G0W0@ωB97X-D3(BJ)//ωB97X-D3(BJ) predicts that gaseous Sn(SH) (name: (sulfanyl)tin) (remark: not checked against measurements) has an EB of occupied level 1 (numbered from the HOMO, degenerate levels grouped) of 7.1 eV, an EB of occupied level 2 (numbered from the HOMO, degenerate levels grouped) of 9.7 eV, an EB of occupied level 3 (numbered from the HOMO, degenerate levels grouped) of 9.9 eV, an EB of occupied level 4 (numbered from the HOMO, degenerate levels grouped) of 12.9 eV, an EB of occupied level 5 (numbered from the HOMO, degenerate levels grouped) of 13.3 eV and an EB of occupied level 6 (numbered from the HOMO, degenerate levels grouped) of 14.6 eV. RPBE ΔSCF on r2SCAN+rVV10 geometries predicts that a C atom (in CF; bonded to F, and to 4 W of the surface) of reacted CF3 (split into CF (on W) and 2 × F (on W)) on adsorbate-free W(110) (at a coverage of 0.88/nm²) (remark: not checked against measurements; other products may be lower) has an EB(C 1s) + Φ(adsorbate-free surface) − EB(C 1s of C bonded to 4 H in gas-phase CH4) of -1.57 eV. r2SCAN predicts that a bismuth-for-silicon substitution in sinoite (disilicon dinitride oxide) (N↑ − N↓ equivalent to 0 μB at q = +1 and 1 μB at q = 0) (remark: such values missed their lab check) has a Franck–Condon energy EFC in final charge state +1, from the ground-state geometry of initial charge state 0 of 0.95 eV, a Huang–Rhys factor in charge state +1, starting from the geometry of charge state 0 of 35, an effective phonon frequency ħΩ for charge state +1 in the +1/0 configuration coordinate diagram of 22 meV, a Franck–Condon energy EFC in final charge state 0, from the ground-state geometry of initial charge state +1 of 1.06 eV, a Huang–Rhys factor in charge state 0, starting from the geometry of charge state +1 of 36 and an effective phonon frequency ħΩ for charge state 0 in the +1/0 configuration coordinate diagram of 24 meV. r2SCAN+rVV10//rev-vdW-DF2 gives the reaction IrF* + H* → Ir* + HF* on Ir(100) (remark: this method puts whole depositions too far uphill) an energy change of the surface reaction, each species adsorbed on its own of 1.70 eV. ωB97M-V/SMD//B3LYP-D4 predicts that Zr–O bond cleavage in Zr(OH)3-OZr(OH)3 (a cluster model of ZrO2) by HF2⁻ in aqueous solution (1 M etchant, 6 more waters treated explicitly, bond from the metal to the incoming group forms first) (remark: this method missed its lab check; includes the metal's uptake of water; the metal may hold too few waters; forms with a further bridge, which can be much lower, were left out) has a G(reactant complex) − G(separated reactants) at 25 °C of -104.1 kJ/mol, a ΔG_TS1 relative to the sum of the isolated reactants (Zr–F bond making, T = 25 °C) of -76.7 kJ/mol, a relative Gibbs energy of intermediate 1 (bond intact, new group other than H2O on the metal center, 25 °C, separated reactants = 0) of -133.0 kJ/mol, a Gibbs energy of the Zr–F bond-forming transition state (TS2) at 25 °C measured from the reactants at infinite separation of -102.9 kJ/mol, a ΔG of the second intermediate vs. separated reactants (bond intact, new ligand other than H2O on the metal, 25 °C) of -160.1 kJ/mol and a Gibbs energy of the third transition state relative to the separated reactants (Zr-O forms and Zr-O breaks, 25 °C) of -99.8 kJ/mol. HSE06 gives In on Hf's site near the interface of amorphous HfO2 on amorphous In2O3 (5.4 Å into the amorphous HfO2 from interface 1, at a site bonded to 7 O) (remark: one site in one model) a total spin magnetization in charge state 0 of 1 μ_B, a length of the shortest bond formed by the In atom, with O, charge state 0 of 2.149 Å, an IAO atomic charge of In for the defect in charge state 0 of 1.20 e and a Hirshfeld spin moment of the O atom carrying the most spin, charge state 0 of 0.62 μ_B. r2SCAN+rVV10//rev-vdW-DF2 gives HBr on NbSi2(10-12) with Si termination and an Br precoverage of 6.5 per nm² (A = 1.53 nm²) (remark: the same calculation in rev-vdW-DF2 missed its lab check on clean surfaces; the surface itself rearranges) an adsorbate binding energy (negative = attractive) of -0.28 eV and a change in adsorption energy relative to the clean surface (positive = weaker binding) of 0.00 eV. r2SCAN with HSE06 band edges gives an interstitial tungsten atom in zinc-blende ZnS (dopant-favourable growth limit, μ_W − μ_W(elemental) = 0 eV) (remark: a lower state may be missing; not checked against measurements) an E_f(q = +2, EF = E_VBM) of 2.38 eV, an E_f(q = +1, EF = E_VBM) of 4.17 eV, an E_f(q = 0, EF = E_VBM) of 6.79 eV, an E_f(q = -1, EF = E_VBM) of 9.91 eV, an E_f(q = -2, EF = E_VBM) of 13.67 eV and a defect formation energy E^f for a mid-gap Fermi level of 5.76 eV.